Simulation summary

r2SCAN gives barium zincate in No. 63 (+2% biaxial strain parallel to (010), zero out-of-plane strain) a static permittivity of 19.8.
r2SCAN predicts that spinel magnesium orthogermanate (under biaxial strain of +2% in the (001) plane) has a static permittivity of 8.5.